DFT results

1. CaAg6Al6 [C2/m]: GGA-PBEsol density of states within about 0.4 eV of the Fermi level 0.293 states/eV per atom
2. tetragonal BaPtAuAs2 [P4/nmm, #129], neutral vacant gold site, 30-atom host supercell: HSE06 hybrid DFT density of states within about 0.4 eV of the Fermi level 0.296 states/eV per atom